formula; space group; functional; net moment [μB/atom]
TlF (thallous fluoride); F-43m, cubic; DFT-PBE; 0.00